Computed values

Calculations on TaCoAl₂ [I4/mmm] with LDA (remark: not the ground state) yield a net magnetic moment μ of 0.0 μB per atom.
With LDA, we obtain for Ni₃Au [Pm-3m] (remark: doubtful) a net magnetic moment μ of 0.4 μB per atom. When Ni0.75Au0.25 (alloy, Fm-3m) is measured, the saturation moment per atom is 0.32 μB (quenched solid solution, from saturation magnetisation extrapolated to 0 K).